compound; symmetry; system; theory; energy relative to the unstrained cell [meV/atom]; shear stress [GPa]
Ru7Ir3; P3m1; +3.38% shear strain between [11-20] and [1-100]; MACE-MPA-0 (machine-learned potential); 11.88; 7.997